Calculated properties

Q: What does HSE06 on r2SCAN geometries give for P on C's site at the extrinsic stacking fault on (111) in SiC (F-43m) (charge +1) (remark: not checked against measurements)?
A: The dopant segregation energy at the site closest to the fault plane, taken from the side of the polar fault with the lower dopant energy, negative values meaning segregation is favored is 0.084 eV and the dopant segregation energy at the most favorable site near the fault, taken from the side of the polar fault with the lower dopant energy, negative values meaning segregation is favored is 0.038 eV.

Task: estimate the RPBE on r2SCAN geometries result for Ni substituting for Ru at the unstable stacking fault for 1/3[-12-10] slip on (10-10) in ruthenium (Ru) (P6<sub>3</sub>/mmc) (remark: not checked against measurements; the reference site may not be converged).
Answer: segregation energy at the site closest to the fault plane (negative = bound) -0.103 eV and E<sub>seg</sub> at the most stable site near the fault, negative for binding -0.205 eV